[r2SCAN] LaPtSi (I41md), -1.5% biaxial strain in the (001) plane: cell volume per atom = 21.9 Å³/atom
[SevenNet-0 (machine-learned potential)] tetragonal Sn2CSi5 (P-42m): C44 = 30.20 GPa, Poisson's ratio (Voigt–Reuss–Hill average) = 0.350, empirically estimated Vickers hardness = 3.761 GPa, v_L (polycrystal) = 5.177 km s⁻¹, transverse wave speed c_T in a polycrystalline solid = 2.485 km s⁻¹, Θ_D (elastic) = 306.2 K
[r2SCAN] monoclinic In2TaNbO8 (P2), +1.5% biaxial strain in the (010) plane, other dimensions held: average distance from each atom to its closest neighbor = 1.973 Å, shortest bond length from Ta to its first coordination sphere = 1.907 Å, maximum distance from Ta to its first-shell neighbors = 2.139 Å
[LDA] elpasolite-type Cs2NaAlF6, -2% biaxial strain in the (001) plane: theoretical smallest valence-to-conduction band gap at the same k-point = 7.403 eV
[optB88-vdW] Sc6O (P-31m), at 1 GPa: density of states within about 0.2 eV of the Fermi energy = 1.481 states/eV per atom
[PET-MAD-S 1.6 (machine-learned potential)] orthorhombic TaW2MoN4 (Amm2): Hill-averaged shear modulus G_H = 126.3 GPa, polycrystalline Young's modulus (Hill) = 331.5 GPa, Poisson's ratio (Voigt–Reuss–Hill average) = 0.313, v_L (polycrystal) = 5.726 km s⁻¹, transverse wave speed c_T in a polycrystalline solid = 2.990 km s⁻¹, Θ_D (elastic) = 457.8 K
[HSE06] tetragonal AgCu2I4 (P-42m), +2.4% biaxial strain in the (001) plane: E(ε) − E(0) = 1.869 meV per atom, average in-plane stress (tensile positive) = 0.460 GPa
[HSE06] Hf3SSeTe4 (P3m1) (remark: doubtful: it includes the strain energy of another functional's geometry): formation enthalpy = -1.19 eV per atom
[HSE06] HfRhNiZn (I-4m2): theoretical bandgap energy = 0.00 eV
[r2SCAN] rhombohedral K3AuSeS (R3c): average high-frequency dielectric constant = 3.432, static refractive index n(0) averaged over directions = 1.853, Δn (n_e − n_o) = 0.342
[TM] monoclinic ZnSiP2 (Cm) (remark: doubtful: the cell isn't fully relaxed): formation enthalpy = -0.22 eV per atom [experiment: ZnSiP2 (I-42d): formation enthalpy -123.9 kJ/mol]
[PET-MAD-S 1.6 (machine-learned potential)] monoclinic MgZn3Se2STe (Pm): bulk modulus B = 56 GPa
[PET-OMAD-S (machine-learned potential)] monoclinic Li2InBiTe4 (P2/m): cell volume per atom = 27.2 Å³/atom
[MVS] AuGeAs2 (C2/m): density of states within about 0.2 eV of the Fermi energy = 0.289 states/eV per atom, average Fermi velocity = 9.409 10⁵ m/s
[QSGW] trigonal In2GaN3 (P-3m1), -1.5% uniaxial strain along [0001]: theoretical bandgap energy = 1.79 eV
[r2SCAN] orthorhombic WSi3C4 (Amm2), -1.5% biaxial strain in the (001) plane: lattice parameter a = 3.023 Å, b = 6.252 Å, cell parameter along the c axis = 9.249 Å, density ρ = 6.006 g/cm3, average distance from each atom to its closest neighbor = 1.890 Å, shortest bond length from Si to its first coordination sphere = 1.864 Å